Calculated properties

## Sc₂GeTe₄ [C2/m], (401̄) face, terminated by a half layer of Ge, with Te beneath, from the bulk band edges
r²SCAN+rVV10 results
ionization potential: 4.89 eV